First-principles data

We ran ωB97M-V//ωB97X-D3(BJ) on the gas-phase dissociative ionization e⁻ + SiCl2(NMe2) → SiCl(NMe2) + Cl⁺ + 2 e⁻ (remark: not checked against measurements) and found that its minimum energy thermochemically required for the reaction at 0 K is 15.56 eV.

We ran HSE06 on r2SCAN geometries on an O atom (bonded to 3 In at 2.09 to 2.11 Å) in reduced-density amorphous InGaZnO4 (ρ = 4.75 g cm⁻³) (defect-free, melt-quenched sample 2) (remark: such values missed their lab check; a learned potential made the glass) and found that its ¹⁷O quadrupolar coupling constant C_Q is 4.47 MHz.